When AlI* → Al* + I* on Al3Sc(111) (Al/Sc termination) is calculated with optB88-vdW//rev-vdW-DF2 (remark: this method puts whole depositions too far uphill), the ΔrE for separately adsorbed species is -0.24 eV. We ran PBEsol + Boltzmann transport on Al-terminated C15 Al2Ca(100) with a flat, clean surface (p(1×1) cell) (remark: the same calculation in r2SCAN missed its lab check on pure metals) and found that its 1 - p (0 for a specular surface) is 0.499, its resistivity increase due to surface scattering times film thickness, per surface, for thick films, averaged over the direction of current flow is 11.44 μΩ cm nm, its product of film thickness and extra resistivity from each surface of a thick film, along the less resistive of two surface axes at right angles is 6.46 μΩ cm nm, its size-effect resistivity increment times thickness for each surface of a thick film, current parallel to the more resistive of two mutually perpendicular surface axes is 16.44 μΩ cm nm, its surface diffuseness 1 − p of the unrelaxed structure (0 = fully specular) is 0.514 and its (ρ_film − ρ0)·t/2 for a thick film with two identical, totally diffuse surfaces is 22.94 μΩ cm nm. We ran HSE06 ΔSCF on r2SCAN geometries on an In atom (with a share of the trapped electrons; neighbours O at 2.02, 2.08, 2.13 and 2.44 Å; nearest metal Zn at 2.72 Å; 2.02 Å from the defect) at an O vacancy (charge 0; the missing O was bonded to 1 In and 3 Zn; nearest metals Zn at 1.5 Å, Zn at 1.6 Å, In at 2.0 Å, Zn at 3.1 Å and Ga at 3.6 Å) in amorphous In-Ga-Zn oxide (In:Ga:Zn = 2:1:2) (remark: not checked against measurements; a learned potential made the glass) and found that its In 3d XPS binding energy shift vs. the mean over In atoms in the defect-free film is -0.23 eV. When oxygen-vacancy–nitrogen complex near the interface of an amorphous HfO2 film on amorphous InGa3Zn2O8 (6.3 Å from interface 1 on the amorphous InGa3Zn2O8 side) is calculated with DFT-r2SCAN (remark: one site in one model; shallow levels aren't counted), the thermodynamically stable charge state with EF at the valence band maximum of amorphous InGa3Zn2O8 is 1 e and the q at EF = E_CBM of amorphous InGa3Zn2O8 is -1 e.